Calculated properties

| crystal | symmetry | case | functional | result | experiment |
|---|---|---|---|---|---|
| LuScIn4S8 | C2/m | -2% biaxial strain in the (010) plane | DFT-HSE06 | cell volume per atom 23.6 Å^3/atom | - |
| WO3 | P4/nmm | +1.5% shear strain between [001] and [110] | r²SCAN0 | theoretical VBM–CBM gap 2.79 eV | unstrained WO3 (monoclinic): band gap 2.6 eV (approximate value) |
| Hf$_4$RhZn | P4/mmm | +1% (001) biaxial strain | r²SCAN+SOC | cell volume per atom 19.2 Å^3/atom | - |
| AlCu$_6$Ga$_2$Mg$_3$ | C2/m | - | DFT-HSE06 | cell volume per atom 14.3 Å^3/atom | - |